[GGA-PBEsol] titanium disilicide in Fddd, randomly distributed Ag_Ti substitutional defects, 36% of Ti sites, equivalent to 11.9 per 100 total lattice sites: ρ_calc = 4.79 g/cc, (V − V_perfect)/V_perfect at equal number of lattice sites (uncertainty ≥ 0.5 pp) = 5.1 %
[rev-vdW-DF2] solid C3H12BN (SMILES [BH3-][NH2+]CCC), molecular solid, P21/c, 4 f.u. per primitive cell: ρ_calc = 0.872 g/cc, lattice parameter along the unique axis = 8.514 angstrom, frequency of the lowest optical mode at the Γ point = 29 cm^-1
[rev-vdW-DF2] solid Pr(phen)(S2CNEt2)3, molecular solid, P21/c, 4 f.u. per primitive cell: ρ_calc = 1.555 g/cc, lattice parameter along the unique axis = 10.708 angstrom
[GGA-PBEsol] IrAl in Pm-3m, randomly distributed Mg_Al substitutional defects, 12% of Al sites, equivalent to 6.1 per 100 total lattice sites: ρ_calc = 13.5 g/cc, (V − V_perfect)/V_perfect at equal number of lattice sites (uncertainty ≥ 0.5 pp) = 0.6 %
[r²SCAN+rVV10] Hf0.5Zr0.5O2:Sr,W (3.12 and 3.12 cat%, respectively) in the monoclinic P21/c phase, zero stress, one Hf15Zr15SrWO64 special quasirandom structure (SQS): mass density ρ = 7.972 g/cc, effective polar phonon frequency = 339 cm^-1
[r²SCAN+rVV10] wurtzite ZnO with Co on 16.7% of the cation sites, stress-free, one quasi-random Zn40Co8O48 cell (remark: an electronic state is unsure): mass density ρ = 5.696 g/cc
[r²SCAN+rVV10] polar o-Hf0.5Zr0.5O2 co-doped with cation-site Y (12.5%) and anion-site F (6.25%), zero stress, one Hf14Zr14Y4O60F4 special quasirandom structure (SQS): mass density ρ = 7.808 g/cc, effective polar phonon frequency = 302 cm^-1
[rev-vdW-DF2] solid In2(C8H15N2)2(Me)4 (C8H15N2 has SMILES CC(C)(C)N=C1CCC[N-]1), molecular crystal, space group P21/c, Z = 4 in the primitive cell, hypothetical structure based on the Al analogue (remark: the real compound may be bridged, and far less volatile): ρ_calc = 1.578 g/cc, lattice parameter along the unique axis = 18.308 angstrom
[r²SCAN+rVV10] Hf0.5Zr0.5O2:Ba (6.25 cat%) in the monoclinic P21/c phase with compensating V_O on 3.12% of sites, in-plane lattice fixed to the polar phase's (111) plane at 0% biaxial strain, most stable orientation of this phase, one Hf15Zr15Ba2O62 special quasirandom structure: mass density ρ = 7.663 g/cc, effective polar phonon frequency = 301 cm^-1